{"formula": "CrPt4Ni3", "sg": "I4/mmm", "case": "-3.6% uniaxial strain along [001]", "xc": "LDA", "remark": "doubtful", "magnetocrystalline anisotropy energy (positive for an easy axis) [meV/atom]": -0.098, "MAE density (easy axis if positive) [MJ/m³]": -1.254, "orbital magnetic moment of the most magnetic element [Bohr magnetons]": 0.052, "energy difference ΔE with respect to the unstrained lattice [meV/atom]": 9.796, "stress along the uniaxial loading direction (positive for tension) [GPa]": -6.814}